Compound	Symmetry	Case	Theory	Remark	Result
α-cristobalite SiO2(101) with 4.9 single silanols per nm²	-	reaction O-Fe(iPr-amd)* + H2S → O-Fe(SH)* + HiPr-amd (co-reactant's ligand exchange; following O-H* + Fe(iPr-amd)2 → O-Fe(iPr-amd)* + HiPr-amd; the grafted Fe is bonded to one O and one OH of the surface; iPr-amd = N,N'-diisopropylacetamidinato), 1.63 nm² cell	rev-vdW-DF2//r2SCAN+rVV10	not checked against measurements	adsorption energy before reaction (negative if bound) -0.60 eV; overall reaction energy, from separated reactants to separated products 0.23 eV; reaction energy for the lowest-energy site found, between separated reactants and separated products 0.12 eV; energy change from separated reactants to products still adsorbed on the surface -1.51 eV; ΔE_des of the gaseous product 1.74 eV
H-terminated Si(100)-(2×1) (one H per dimer atom)	-	band of the rock of CH2 bonded to C and N (mixed with the rock of CH3 bonded to C; 6 modes per cell) at the reacting site after the step Si-H* + Hf(NEt2)4 → Si-Hf(NEt2)3* + HNEt2, simulation cell of 1.2 nm²	r2SCAN+rVV10	the product may have lower forms	ω_harm (lowest mode of the band) 768 cm-1; maximum harmonic wavenumber among the band's modes 809 cm-1
hydrogen-terminated Ge(001)-2×1 surface	-	reaction GeH3SiH3(g) + H* → GeH3* + SiH4(g) (exchange with a surface group; the two bonds swap partners) at a surface Sn atom next to Ge, surface supercell of 2.56 nm²	ωB97M-V//r2SCAN+rVV10	not checked against measurements; the path's product lies well above the lowest	reverse barrier height with respect to the products in their adsorbed state 1.14 eV
SiH3(NiPr2) on a (2×1)-O overlayer at threefold hollows on W(110), θ_O = 1/2 ML	-	adsorbed as the whole molecule, 0.88 per square nanometre	r2SCAN+rVV10	at best metastable, as a reacted form is lower in r2SCAN+rVV10	slab deformation energy 0.11 eV; ΔE_def of the adsorbate 0.20 eV; E_int between the deformed adsorbate and surface -1.45 eV; adsorption energy contribution from nonlocal vdW correlation -0.58 eV
(benzene)(1,3-cyclohexadiene)ruthenium adsorbed on bare RuAl(110)	-	adsorbed as the whole molecule, 1.00 per square nanometre	r2SCAN+rVV10	this method missed its lab check; partly dissociated, with a bond stretched by over 18%; at best metastable, as a reacted form is lower in r2SCAN+rVV10	E_ads (negative for stable adsorption) -3.24 eV
tetragonal HfO2 (P42/nmc) whose cation sites are 3.12% Al and 3.12% Y and whose O sites are 1.56% vacant for charge compensation	-	zero external stress, random alloy modelled by one Hf30AlYO63 SQS	r2SCAN+rVV10	not checked against measurements; the tetragonal cell is distorted, and is tetragonal only on average	shortest pseudocubic lattice parameter 5.064 Å; intermediate pseudocubic lattice parameter 5.074 Å; pseudocubic long-axis length 5.179 Å
H-terminated Ge(100)-(2×1) (one H per dimer atom)	-	etch step (*Ge)2(*GeH)Ge(OH) + H2O(g) + H2O(g) → (*Ge)2Ge(OH)2 + *GeH2 + H2O(g) (H2O breaking the Ge-Ge dimer bond, with a second H2O as the proton's relay), in-plane cell area of 1.28 nm²	HSE06-D3(BJ)//r2SCAN+rVV10	not checked against measurements	ΔE_ads of the co-adsorbed reactant pair (negative if favorable) -0.89 eV; energy of the separated products relative to the separated reactants -0.17 eV; relative energy of the adsorbed product state (separated reactants = 0) -0.49 eV; E_des of the gaseous product 0.32 eV
ordered Si0.5Ge0.5	F-43m, #216	primary Si recoil, T = 0 K, 144 atoms, CN = 4 (Ge), initial velocity along [-1 0.15 0.55], 46° off the PKA→bonded neighbor vector, impact parameter b = 1.1 Å to Ge 4.5 Å ahead	r2SCAN molecular dynamics	-	peak kinetic energy of any non-PKA atom (20.6 eV recoil) 4.4 eV; peak kinetic energy of any non-PKA atom (24.8 eV recoil) 7.1 eV; peak kinetic energy of any non-PKA atom (27.1 eV recoil) 8.6 eV; peak kinetic energy of any non-PKA atom (29.7 eV recoil) 10.4 eV; peak kinetic energy of any non-PKA atom (35.7 eV recoil) 14.6 eV; peak kinetic energy of any non-PKA atom (42.8 eV recoil) 19.7 eV
ordered Hf0.5Zr0.5O2	Pc, #7	C_O–Ti_Hf pair, ordered alloy, ground-state structure in each charge state	DFT (r2SCAN)	not checked against measurements	V_rel (q = -2, EF = VBM) 4.3 Å^3; trace of the relaxation volume tensor for q = -2, EF at the CBM 0.1 Å^3; dΔE_f/dε for (001) in-plane biaxial strain (positive in tension), q = -2, εF = 0 at the VBM -42 meV/%; formation energy change per unit tensile strain under [100] uniaxial stress, q = -2, EF at the valence band maximum 25 meV/%
Si3Ge (P-4m2) with a substitutional V concentration of 7.5×10²⁰/cm³ (6.25% of Ge lattice sites)	-	non-SOC calculation, ordered alloy host at its undoped r2SCAN lattice constants, periodic neutral impurity array	HSE06 on r2SCAN geometries	not checked against measurements	mean energy of the third-lowest minority-spin V d level in the conduction band (above the valence band edge) 2.50 eV; bottom of the third-lowest minority-spin V d level in the conduction band (above the valence band edge) 2.47 eV; top of the third-lowest minority-spin V d level in the conduction band (above the valence band edge) 2.57 eV; filling of the third-lowest minority-spin V d level in the conduction band 0.0 %; share on V of the third-lowest minority-spin V d level in the conduction band 44 %
interstitial oxygen close to the interface of a-HfO2 on 1L WSe2	-	a-HfO2 side, 6.8 Å from interface 2, nearest neighbors 2 Hf and 1 O (q = 0), 3 Hf (q = -2)	HSE06+D3(BJ)	one site in one model; its depth differs with its charge	net spin polarization N↑ − N↓ in charge state -2 0.00 μB; shortest bond length of the O atom, to Hf, charge state -2 2.040 Å; IAO charge of the O atom, charge state -2 -0.81 e
single interstitial Mo atom in a-TiSi2O6	-	in the +2 charge state, mean over the most stable site of each cell	DFT (r2SCAN)	this method missed its lab check; a learned potential made the glass	distance from Mo to its nearest neighbor 2.00 Å
polar Pca2₁ ZrO2 with anion-site C at 1.56% and charge-compensating O vacancies at 1.56% of the O sites	-	Zr32CO62 cell at its equilibrium lattice parameters	r2SCAN+rVV10	-	mean qB(Zr) 2.67 e; mean qB(O) -1.35 e; mean qB(C) -1.96 e
clean Mo(110) + 10.7 Cl/nm²	-	recoil ejection of Cl from the surface, one trajectory with 3.488 eV imparted along the outward normal to the topmost atom, Cl, held to the surface by 1 Cl-Mo bond, 0.84 nm² surface cell at 0 K	r2SCAN molecular dynamics	-	surface-normal KE of Cl (t = 13.78 fs) 2.81 eV; surface-normal KE of Cl (t = 25.92 fs) 2.14 eV; surface-normal KE of Cl (t = 43 fs) 1.49 eV; surface-normal KE of Cl (t = 63.5 fs) 1.04 eV; surface-normal KE of Cl (t = 83.49 fs) 0.80 eV; surface-normal KE of Cl (t = 110.01 fs) 0.67 eV
amorphous-phase InGaZnO4	-	O atom (neighbours Ga at 1.92 Å (which has 4 O), In at 2.12 Å (5 O), Zn at 2.19 Å (4 O), In at 2.29 Å (4 O); 2.54 Å from the defect) at an O vacancy holding one H (charge -1; as H on metal; the missing O was bonded to 3 In and 1 Zn; nearest metals In at 1.7 Å, Zn at 1.7 Å, In at 2.1 Å, In at 2.5 Å and Ga at 3.6 Å)	LAK ΔSCF on r2SCAN geometries	not checked against measurements; a learned potential made the glass; it may ionize in a larger cell; metals trap two of the electrons, and in HSE06 such forms are almost never as stable as charge +1; without the cell's charged background, about 0.2 eV higher per unit of positive charge	O 1s core-level shift (CLS) from the mean O binding energy in the pristine film 0.16 eV
amorphous oxide with a metal composition of In:Ga:Zn = 1:3:6	-	O atom (bonded to 1 Ga and 3 Zn; 3.34 Å from the defect) at an O vacancy (charge +2; the missing O was bonded to 1 Ga and 3 Zn; nearest metals Ga at 2.0 Å, Zn at 2.1 Å, Zn at 2.7 Å, Zn at 2.8 Å and Ga at 3.4 Å)	DFT (r2SCAN)	such values missed their lab check; a learned potential made the glass	¹⁷O quadrupolar coupling constant C_Q 2.39 MHz; quadrupolar asymmetry parameter ηQ 0.60